First-principles data

hydroxylated m-HfO2(-111) with terminal and bridging OH coverages of 2.3 and 2.3 nm⁻², surface O atom (bonded to 3 Hf, and to Hf of the adsorbate; 1.1 Å below the adsorbate-free surface's top heavy atom) beside the adsorbed product of the step O-H* + HfCp(NMe2)3 → O-Hf(C5H5)(NMe2)2* + HNMe2, surface concentration Γ = 0.76 nm⁻² by r2SCAN+rVV10 (remark: the product may have lower forms) → smallest bonded O–Hf distance 2.21 angstrom, maximum bond distance r_max(O–Hf) 2.30 angstrom, O–Hf bond length to the adsorbate 2.20 angstrom
adsorbed MoO2Br2 on Mo(110) with preadsorbed B at 23.2 atoms/nm², slab cell with a surface area of 1.12 nm² by rev-vdW-DF2 → q_Bader(ads) -0.03 e, ΔΦ (after minus before adsorption) -0.01 eV, highest harmonic wavenumber of the adsorbate 988 cm-1
amorphous InGaZnO4 (cooled at 270 K/ps), In atom (bonded to 6 O; 3.73 Å from the defect) at interstitial H (charge +1; as a hydroxyl; nearest metals Ga at 2.3 Å, Ga at 2.5 Å, In at 3.2 Å, Ga at 3.4 Å and In at 3.5 Å) by DFT-r2SCAN (remark: not checked against measurements; a learned potential made the glass; includes a lasting rearrangement of the glass; without the cell's charged background, about 0.2 eV higher per unit of positive charge; with the core hole its sign may differ) → In 1s binding energy shift in the initial-state approximation, relative to the In mean in the pristine film -0.17 eV, ΔE_B(In 1s, initial state) with respect to the same site in the defect-free cell -0.09 eV
β-Si3N4(0001) surface with 6.0 NH2 and 6.0 NH groups per nm², Cl atom (in Cl3Si; bonded to Si; one of 3 alike) of the adsorbed product of the step N-H* + SiCl4 → N-SiCl3* + HCl, surface concentration Γ = 0.67 nm⁻² by r2SCAN+rVV10 (remark: the product may have lower forms) → r(Cl-Si) 2.05 angstrom, Δz above the uppermost heavy atom of the adsorbate-free surface 2.5 angstrom